formula, space group, functional, computed bandgap energy [eV]
TiSiC2, Cm, GLLB-SC, 2.01